* p(2×2)-O/Ir(111) (0.25 ML, fcc hollow), C atom (bonded to 3 H and C; C-C 1.53 Å) of intact adsorbed tBuNH2, coverage 0.98 per nm²: PBEsol ΔSCF on r²SCAN+rVV10 geometries (remark: its lab check passed, but had no case like this; the hole is probably overscreened in this small cell) C 1s binding energy (referenced to the Fermi level, calibrated to one measured line) 285.03 eV
* gas-phase ion-pair formation e⁻ + RuCpH(CO) → RuCp(CO)⁺ + H⁻ + e⁻: CCSD(T)//ωB97X-D3(BJ) (remark: not checked against measurements; some of this molecule's thresholds have a large triples correction) thermodynamic energy threshold E_thr at 0 K 8.71 eV
* the reaction CH3NCHC(CH2)OH* → CH3NCHC(CH2)O* + H* on Ni/Si-terminated NiSi(010) (axes b < a < c): harmonic transition-state theory on optB88-vdW//rev-vdW-DF2 (remark: the same calculation in rev-vdW-DF2 missed its lab check on barriers) lg(k_fwd/s⁻¹) at 200 °C 11.4, lg(k_fwd/s⁻¹) at 300 °C 11.7, lg(k_fwd/s⁻¹) at 400 °C 12.0, common logarithm of the rate constant of the back reaction in s⁻¹ per site, at 300 °C and unit coverages 2.7, log10 of the reaction probability per gas-surface collision at 300 °C 0.0
* rutile SnO2 [P42/mnm], Pd on Sn's site, net spin 0 μB at charge 0 and 1 μB at charge -1: DD-r²SCAN (remark: such values missed their lab check) PL band width W(0 K) for hole capture by the -1 state 0.58 eV
* amorphous In-Ga-Zn-O (In:Ga:Zn = 1:4:1), Ga atom (bonded to 4 O at 1.80 to 1.93 Å), defect-free, quenched sample 7: LAK on r²SCAN geometries (remark: such values missed their lab check; a learned potential made the glass) ⁷¹Ga C_Q -30.0 MHz
* amorphous In-Ga-Zn-O (In:Ga:Zn = 2:3:1), Ga atom (bonded to 4 O; 3.29 Å from the defect) at interstitial H (charge -1; as H on metal; nearest metals In at 1.7 Å, Zn at 2.7 Å, Zn at 2.9 Å, Ga at 3.3 Å and Ga at 3.8 Å): DFT-r2SCAN (remark: such values missed their lab check; a learned potential made the glass; usually not the lowest form at this charge; includes a lasting rearrangement of the glass) ⁷¹Ga C_Q 8.7 MHz, η_Q 0.76
* wurtzite GaN, Be interstitial paired with P incorporated on the N sublattice, charge +1, spin 1/2, about Cs symmetry, nucleus: Ga with 3 N at 1.92 Å and 1 P at 2.24 Å, 4.3 Å from the atom with the most spin: DFT-HSE06 (remark: this charge is never the stable one) C_Q(⁶⁹Ga) 24.3 MHz, quadrupolar asymmetry parameter η_Q 0.09, Voronoi spin population of the atom 0.025 electrons, net s-electron spin within the atom's projector augmented-wave sphere 0.009 electrons, p-orbital spin population in the atom's PAW sphere 0.011 electrons, N_d↑ − N_d↓ in the atom's PAW sphere 0.002 electrons
* VSi2 [P6_222], V_Si–N complex, N next to 1 Si and 3 V, including the vacancy's formation, N taken from N2 gas, removed Si referred to the pure element: DFT-r2SCAN (remark: not checked against measurements) solution energy without ZPE correction 2.57 eV, heat of solution with zero-point correction 2.58 eV
* amorphous InGaZnO4 of low density (5.24 g/cm³), O atom (bonded to 1 In, 1 Ga and 1 Zn; 2.32 Å from the defect) at interstitial H (charge +1; as a hydroxyl; nearest metals Zn at 2.5 Å, Zn at 2.6 Å, Ga at 3.3 Å, Zn at 3.4 Å and In at 3.4 Å): DFT-r2SCAN (remark: such values missed their lab check; a learned potential made the glass; includes a lasting rearrangement of the glass) ¹⁷O QCC (C_Q) 2.36 MHz, η_Q 0.82
* wurtzite AlN [P6_3mc], Fe interstitial, charge +3, 1 unpaired electron, no free-carrier scattering, 1e20 defects/cm³, 300 K, relaxation-time approximation: r²SCAN + T-matrix and Boltzmann transport (remark: this method missed its lab check on dopants that give free carriers; the defect's scattering is probably a little low; leaves out scattering by the defect's spin or reorientation) frequency at which the cumulative κ_L reaches 50% of its total 3.2 THz, phonon mean-free-path threshold below which 50% of heat conduction occurs 600 nm
* hydroxylated alpha-phase Al2O3 (0001) with 15.3 × 10¹⁴ bridging OH groups per cm², C atom (in a molecule with no bond to the surface; bonded to 2 H and 2 C; one of 2 alike) of intact adsorbed tricarbonyl(1,3-cyclohexadiene)ruthenium, coverage 0.73 per nm²: r²SCAN on r²SCAN+rVV10 geometries ground-state Bader charge of C 0.06 e, Bader atomic charge q(C) in the core-hole final state, hole charge counted -1.06 e, Bader electron gain ΔN of the adsorbate in response to core ionization (overestimates the transferred charge) 0.05
* amorphous In-Ga-O with In:Ga = 2:1, O atom (of a hydroxyl; neighbours Ga at 1.91 Å (which has 4 O), Ga at 1.95 Å (5 O); H at 1.016 Å; 1.02 Å from the defect) at interstitial H (charge +1; as a hydroxyl; nearest metals Ga at 2.3 Å, Ga at 2.5 Å, In at 2.7 Å, In at 3.1 Å and In at 3.3 Å), 1 eV broadening, energy scale calibrated to ZnO's measured peak: r²SCAN with a full core hole (remark: not checked against measurements; a learned potential made the glass; includes a lasting rearrangement of the glass) O K-edge XAS peak cross-section (1st of 3 peaks) 0.74 Mb, O K-edge absorption cross section at the 2nd of 3 peaks 0.72 Mb, σ_abs at the 3rd of 3 O K-edge peaks 1.50 Mb
* Pca2₁ ZrO2 with Ca on 3.12% and W on 3.12% of the cation sites, stress-free, one quasi-random Zr30CaWO64 cell, uniform polarization reversal through the tetragonal structure: r²SCAN+rVV10 volume per cation site (TS) 34.14 Å3, calculated band gap (at the transition state) 3.13 eV
* GaF3(01-12) with one added GaF3 unit, ligand transfer F* + Hhfac → hfac* + HF, which hands hfac to the added Ga atom (originally bonded to 6 F), 2.01 nm² cell: rev-vdW-DF2//r²SCAN+rVV10 (remark: not checked against measurements; a surface atom is also pulled from its site) ΔE_rxn from the most strongly bound state found to the separated products 1.23 eV
* Si2N2O, recoiling O atom, sinoite structure, axes c < b < a, bonded to 2 Si, 200-atom cell at 0 K, kicked along [-0.18 0.26 1], 61° from pointing at a bonded neighbour, on a line that passes 1.3 Å from the N atom 2.5 Å ahead, one trajectory after a recoil of 18.8 eV: r²SCAN molecular dynamics displacement of the primary knock-on atom from its lattice site at 2.99 fs 0.45 angstrom, displacement of the primary knock-on atom from its lattice site at 3.74 fs 0.55 angstrom, displacement of the primary knock-on atom from its lattice site at 6.02 fs 0.87 angstrom, displacement of the primary knock-on atom from its lattice site at 8.4 fs 1.19 angstrom, displacement of the primary knock-on atom from its lattice site at 12.73 fs 1.67 angstrom, displacement of the primary knock-on atom from its lattice site at 19.43 fs 2.19 angstrom
* 4H-SiC, vacant C site paired with S incorporated on the C sublattice, on the hexagonal site of C and the quasi-cubic site of C, net spin 1 μB at charge +3 and 0 μB at charge +2: DFT-HSE06 (remark: the pair isn't bound at some charges; such values missed their lab check) 0 K emission peak width (FWHM) for capture of a CBM electron by the +3 charge state 0.41 eV
* TiAlN2 [I41/amd], S trapped at a vacancy of Al, S next to 2 N, one Ti atom moved from its own site to a site of Al, including the vacancy's formation, S taken from S2 gas, removed Al referred to the pure element: r²SCAN+rVV10 on rescaled r²SCAN geometries (remark: not checked against measurements) solution energy without ZPE correction 5.37 eV, energy of dissolution (r2SCAN ZPVE included) 5.42 eV
* InGaZnO4 (space group R3m) doped with 3.1×10²¹ cm⁻³ Br on 6.25% of the O sites, crystal with Ga and Zn in separate layers, periodic array of neutral dopants, site beside 1 Ga and 3 Zn, at the undoped r2SCAN lattice, site symmetry 3m, no spin-orbit coupling: LAK on r²SCAN geometries (remark: the same calculation in HSE06 missed its lab check; the structure may be peculiar to so small a cell) Burstein–Moss shift of the undoped host at the same electron concentration in the rigid-band approximation 1.960 eV, electron optical mass (pristine host, rigid-band model, same carrier concentration) 0.646 m₀, unscreened intraband plasma energy ħω_p of the dopant-free host with the Fermi level rigidly shifted to the same electron density 2.56 eV
* amorphous SiO2 with 2.1 OSiMe3 and 2.1 OH per nm², C atom (in C4H13HfO4; bonded to 3 H and O; C-O 1.44 Å) of reacted Hf(OMe)4 (turned into C4H13HfO4 (with H from the slab, on O)), coverage 0.69 per nm²: PBEsol ΔSCF on r²SCAN+rVV10 geometries (remark: not checked against measurements; one small patch, and a learned potential made the glass; the surface is metastable, as it has a lower form; other products may be lower) shift in carbon 1s binding energy from that of C bonded to 3 H and O in vapor-phase hafnium tetramethoxide -0.52 eV
* reaction MoO2(acac)2* → MoO2(CH3C(O)CHC(CH2)O)(acac)* + H* on Mo(321) precovered with 5.4 CO per nm², 1.67 nm² cell, acac: acetylacetonate: optB88-vdW//rev-vdW-DF2 (remark: the same calculation in rev-vdW-DF2 missed its lab check on clean surfaces' barriers; the surface itself rearranges; the layer rearranges into a higher form than its reference, and a lower one may exist; the clean surface was searched harder than the layer; it binds differently on the clean surface) ΔE_TS relative to the clean surface (gas-phase reference for both) 2.29 eV
* ZrSiO4 [I41/amd], vacancy of O next to a vacancy of Si, charge -3, spin 1/2, about Cs symmetry, nucleus: Zr with 7 O at 2.14 to 2.30 Å, with the most spin: r²SCAN on HSE06 geometries (remark: hardly checked against measurements for such a metal; much of the isotropic part may be the PAW potential's error; the isotropic part is numerically unsure by about 3 MHz; the orbital term is left out, and may be large; the isotropic part lacks core polarization; in a test radical the isotropic part was over 25% off the all-electron value) isotropic component of the ⁹¹Zr hyperfine tensor -76.3 MHz
* 1.4×10²¹ cm⁻³ C-doped InAlP2 (P-4m2 host, In-site dopant fraction 12.5%), ordered alloy, periodic array of neutral dopants, at the undoped r2SCAN lattice, site symmetry m, no spin-orbit coupling: HSE06 on r²SCAN geometries (remark: not checked against measurements; another form is close in energy, and other methods may prefer it) calculated band center of the lowest spin-majority impurity band in the band gap, measured from the valence band maximum 0.31 eV, calculated bottom of the lowest in-gap impurity band (majority spin) above the VBM 0.19 eV, calculated majority-spin lowest impurity band in the gap, top above the valence band maximum 0.39 eV, filling of the lowest majority-spin dopant-induced band inside the gap 100 %, C site-projected fraction of the lowest majority-channel impurity band in the gap 28 %, C-neighbor weight of the lowest impurity band in the majority-spin gap 35 %
* Ta2N [P-31m], migration of the Cr interstitial: DFT-r2SCAN Bader atomic charge of chromium in the transition-state configuration -0.10 e, μ(Cr) at the transition state 0 Bohr magnetons, relaxation volume at the saddle point 13.8 Å3, minimum Cr-Ta distance at the transition state 2.09 angstrom, minimum Cr-N distance at the transition state 2.24 angstrom
* polar orthorhombic (Pca21) HfO2 with Sr on 6.25% of the cation sites and Nb on 12.5% of the cation sites, stress-free, one quasi-random Hf26Nb4Sr2O64 cell: DFT-HSE06 (remark: not checked against measurements) lattice parameter a 5.271 angstrom, lattice constant b 5.046 angstrom, unit-cell parameter c 5.103 angstrom
* HfO2 [Pca2_1], Ti incorporated on the Hf sublattice, charge +1, spin 1/2, about C1 symmetry, nucleus: O with 3 Hf at 2.02 to 2.19 Å, 5.06 Å from the atom with the most spin: PBEsol on HSE06 geometries (remark: a lower, rearranged state exists; the electron may be partly the host's own) ¹⁷O A_iso -2.13 MHz, uniaxial hyperfine constant b of the oxygen-17 nucleus (A∥ = a + 2b) -4.84 MHz, ¹⁷O nuclear quadrupole coupling e²Qq/h 1.58 MHz, Voronoi spin population of the atom 0.030 electrons
* elementary step H2O* → OH* + H* on Ru(0001) precovered with 1.9 cyclopentadienyl groups per nm², 1.59 nm² cell: harmonic transition-state theory on optB88-vdW//rev-vdW-DF2 (remark: the same calculation in rev-vdW-DF2 missed its lab check on clean surfaces' barriers) lg(k_fwd/s⁻¹) at 200 °C 7.2, lg(k_fwd/s⁻¹) at 300 °C 8.1, lg(k_fwd/s⁻¹) at 400 °C 8.8, common logarithm of the rate constant of the back reaction in s⁻¹ per site, at 300 °C and unit coverages 3.3
* a shorted capacitor of tetragonal (P4mm) BaTiO3 (001) between Pt(001) electrodes, 17 cation planes thick, ending in BaO, fcc Pt strained to fit the film, abrupt single-domain model, with La in place of all the outermost cations at its top interface, polarized away from the top interface, reached by spontaneous reversal from the opposite polarity: LDA on r²SCAN+rVV10 geometries (remark: not checked against measurements) internal electric field along the film normal (positive along the polarization) 0.3 MV/cm
* Cu(P(CH3)3)Cp adsorbed on Al-terminated θ-CuAl2(001) precovered with 3.3 (Cp) per nm², 1.83 nm² cell: optB88-vdW//rev-vdW-DF2 (remark: the same calculation in rev-vdW-DF2 missed its lab check on clean surfaces; the search may have missed a lower arrangement of the layer) formation energy (against Cu(P(CH3)3)Cp(g)) -0.99 eV
* the reaction TaCl* → Ta* + Cl* on Si-terminated TaSi2(10-12) precovered with 15.7 Si per nm², 1.53 nm² cell: r²SCAN+rVV10//rev-vdW-DF2 (remark: the same calculation in rev-vdW-DF2 missed its lab check on clean surfaces' barriers; the surface itself rearranges; the layer rearranges into a lower form than its reference; an adsorbed state may be short-lived; the layer has a lower arrangement that the search missed; the layer rearranges into a higher form than its reference, and a lower one may exist; the layer is metastable; only an estimate, as no saddle converged) reverse activation barrier from the separately adsorbed products 0.25 eV
* amorphous In-Ga-Zn-O (In:Ga:Zn = 4:1:1), O atom (bonded to 1 In and 2 Zn; to 2 In and 2 Zn without the defect; 3.46 Å from the defect) at an O vacancy (charge +2; the missing O was bonded to 4 In; nearest metals In at 2.0 Å, In at 2.3 Å, In at 2.5 Å, In at 2.6 Å and In at 3.1 Å): DFT-r2SCAN (remark: not checked against measurements; a learned potential made the glass; includes a lasting rearrangement of the glass; without the cell's charged background, about 0.2 eV higher per unit of positive charge; with the core hole its sign may differ) initial-state O 1s core-level binding energy shift relative to the O average in the defect-free film -0.24 eV, initial-state O 1s core-level binding energy shift relative to the same atom in the defect-free structure -0.29 eV
* aqueous [Pd(C2H4NO2)2], square planar, singlet, ligand bound by 2 amine N and 2 carboxyl O; ligand, in any protonation state: glycinate: B3LYP-D4/C-PCM with 12 explicit outer waters mean Pd–O_carboxyl distance 2.022 angstrom, Pd–N(ligand amine) distance (mean) 2.053 angstrom, number of solute–H···OH₂ hydrogen bonds to the outer waters 3, number of H-bonds accepted by the solute from the outer waters 6
* CH3O* on Al-terminated Ni2Al3(10-11): rev-vdW-DF2 (remark: this method missed its lab check) E_form (ref. CH4(g), H2O(g), H2(g)) -0.81 eV